{"formula": "MnB2GeO6", "sg": "R-3", "case": "neutral point defect v_{O}, 40-atom cell", "xc": "r²SCAN", "net spin moment of the cell [μB]": 20, "largest spin moment on one atom [μB]": 4.444}
{"formula": "IrCo4Al5", "sg": "P4/mmm", "case": "(101) facet, 11.2 Å film", "xc": "BEEF-vdW", "work function [eV]": 4.3}